DFT results

Crystal	Space group	Case	Functional	Remark	Electron effective mass [m_e]	experiment
Ga3PAs2	Cc, monoclinic	+2.25% (010) biaxial strain	r²SCAN	-	0.06	-
In2GaBAs4	I-4	+2% biaxial strain in the (100) plane	mBJ	-	0.08	-
cubic BN	-	-	TASK	-	0.36	-
MgZn2O3	P3m1, trigonal	-0.75% (10-10) biaxial strain	LDA	-	0.24	-
PbTi2SnO6	Fm-3m, cubic	-	PBE	doubtful	0.66	-
moissanite-6H (SiC)	-	+2% equibiaxial strain in (0001), other strain components zero	GFN1-xTB (tight binding)	-	0.62	unstrained SiC (6H, P63mc): electron mass = 0.69 m_e
ScY2InO6	R3	-	rSCAN	-	0.49	-
LuNbO4	P21	-	PBE	-	2.07	-